{"formula": "Sn4SSe6Te", "sg": "P3m1", "case": "uniaxial [11-20] strain of +3%", "xc": "r²SCAN+D3(BJ)", "average strain perpendicular to the loading direction [%]": -0.950}
{"formula": "Nb2Co2SiGe", "sg": "P-4m2", "case": "uniaxial [001] strain of +2.4%", "xc": "HSE", "average strain perpendicular to the loading direction [%]": -0.606}
{"formula": "ilmenite-type ZnSnO3", "case": "uniaxial [0001] strain of +0.5%", "xc": "r²SCAN", "average strain perpendicular to the loading direction [%]": -0.112}
{"formula": "V2Pd3", "sg": "I4/mmm", "case": "uniaxial [110] strain of +1.5%", "xc": "r²SCAN", "average strain perpendicular to the loading direction [%]": -0.586}
{"formula": "NaCdF3", "sg": "R3c", "case": "uniaxial [11-20] strain of -1%", "xc": "HSE", "average strain perpendicular to the loading direction [%]": 0.391}
{"formula": "Sc2InS", "sg": "R-3m", "case": "uniaxial [1-100] strain of +1.5%", "xc": "r²SCAN", "average strain perpendicular to the loading direction [%]": -0.418}
{"formula": "Nb4W5", "sg": "I4/mmm", "case": "+3.6% uniaxial strain along [110]", "xc": "r²SCAN", "average strain perpendicular to the loading direction [%]": -1.154}
{"formula": "Sr2Au2PAs", "sg": "P-6m2", "case": "uniaxial [11-20] strain of -1.2%", "xc": "r²SCAN", "average strain perpendicular to the loading direction [%]": 0.350}